DFT results

Crystal  Symmetry  Theory  Remark  Bulk/shear modulus ratio  Longitudinal wave speed c_L [km/s]  v_t [km/s]  Average sound velocity [km/s]  T_Debye [K]  Minimum lattice thermal conductivity κ_min [W/m-K]
Ti3NbZn  C2/m  r2SCAN meta-GGA  metallic, and in good metals electrons carry most of the heat  2.93  5.17  2.50  2.81  327  0.86
Sr-Mg-Ag-Zn compound Sr₂MgAg₄Zn₃  P4̄m2  r2SCAN meta-GGA  metallic, and in good metals electrons carry most of the heat  3.67  3.44  1.54  1.73  183  0.46
Mn₃Ni₂₀P₆ (manganese nickel phosphide)  Fm3̄m  r2SCAN meta-GGA  metallic, and in good metals electrons carry most of the heat  2.78  6.19  3.05  3.42  454  1.4
YMo2SiC  Cmcm  r2SCAN meta-GGA  metallic, and in good metals electrons carry most of the heat  2.35  6.47  3.37  3.77  445  1.2
V-Rh-Pt compound VRh₆Pt  P4/mmm  r2SCAN meta-GGA  metallic, and in good metals electrons carry most of the heat  1.88  6.04  3.37  3.75  466  1.2
Ba-Ga compound Ba₇Ga₁₀  R3̄m  r2SCAN meta-GGA  metallic, and in good metals electrons carry most of the heat  1.37  3.43  2.09  2.31  224  0.45
DyNiP (dysprosium nickel phosphide)  P6₃/mmc  r2SCAN meta-GGA  metallic, and in good metals electrons carry most of the heat  1.97  5.21  2.86  3.19  372  0.93
MgTiN₂ (magnesium titanium nitride)  I4₁/amd  r2SCAN meta-GGA  -  1.34  10.4  6.34  7.00  978  2.8
BaCu₂Se₂ (barium copper selenide)  Pnma  r2SCAN meta-GGA  -  2.07  4.02  2.18  2.43  260  0.60
beta-Sr₂SiO₄  P2₁/c  r2SCAN meta-GGA  -  1.84  5.90  3.31  3.69  456  1.2
Sm-Tl compound Sm₃Tl₅  Cmcm  r2SCAN meta-GGA  metallic, and in good metals electrons carry most of the heat  2.38  2.90  1.51  1.69  166  0.36
CrMn2GaC  P4/mmm  r2SCAN meta-GGA  metallic, and in good metals electrons carry most of the heat  1.52  6.43  3.81  4.22  546  1.5
AgS₂O₆F₂  P2₁/c  r2SCAN meta-GGA  -  2.90  2.89  1.40  1.58  191  0.52
AgInSnSe₄ (silver indium tin selenide)  Imma  r²SCAN+rVV10  -  3.54  3.77  1.71  1.92  194  0.46
LuMoO₄Cl  P1̄  r2SCAN meta-GGA  -  2.61  4.63  2.33  2.61  304  0.79
Sc₆AsSe₃S₂  C2/m  r2SCAN meta-GGA  metallic, and in good metals electrons carry most of the heat  1.71  5.99  3.44  3.82  422  0.99
C20H20Cu5N6O14  P-1  r²SCAN+rVV10  -  1.95  3.93  2.17  2.42  340  1.0
NaW₂O₅(AsO₄)  P2₁2₁2₁  r2SCAN meta-GGA  -  1.37  4.13  2.51  2.77  346  0.89
Mg-Zn-Ga compound Mg₃Zn₂Ga  P4/mmm  r2SCAN meta-GGA  metallic, and in good metals electrons carry most of the heat  2.57  4.48  2.27  2.54  290  0.74
Sr-Cu-Ga compound Sr₄Cu₃Ga  Pmm2  r2SCAN meta-GGA  metallic, and in good metals electrons carry most of the heat  2.43  3.20  1.65  1.85  179  0.38
Ni-Cu-Zn compound Ni₂Cu₃Zn₄  C2/m  r2SCAN meta-GGA  metallic, and in good metals electrons carry most of the heat  2.85  5.04  2.46  2.77  360  1.1
Rh5Ge7  I4mm  r2SCAN meta-GGA  metallic, and in good metals electrons carry most of the heat  2.57  5.25  2.66  2.98  351  0.92
BaGeTe₃  C2/m  r²SCAN+rVV10  -  3.39  2.52  1.16  1.30  117  0.25
CaRu₂CP  Cmcm  r2SCAN meta-GGA  metallic, and in good metals electrons carry most of the heat  2.42  6.53  3.37  3.77  459  1.2